First-principles data

tetragonal Pt3Ti5 in P-4m2 by EAM (force field) (remark: without LO-TO splitting) -> maximum zone-center phonon frequency (no LO-TO splitting) 425 cm^-1
monoclinic trititanium tetranitride in C2/m, in the unit cell of Hf3N4 by hybrid DFT (HSE06) -> calculated band gap Eg 1.36 eV; vs lab value: unstrained Ti3N4 (phase not stated): optical gap 0.93 eV
rhombohedral ordered W1.5Mo1.5Al in R32 by hybrid DFT (HSE06) -> incompressibility 261 GPa
hexagonal ZnLaSi in P-6m2 by r2SCAN+SOC -> cell volume per atom 22.6 Å³/atom